Simulation summary

According to TASK, an N vacancy with added F near the interface of SiO2 on the polar faces of GaN (1.3 Å inside GaN from interface 1, SiO₂/GaN on the (0001) Ga face) (remark: one site in one model; shallow levels aren't counted; its depth differs with its charge) has a stable charge with the Fermi level at the VBM of GaN of 2 e and a stable charge with the Fermi level at the CBM of GaN of 0.00 e.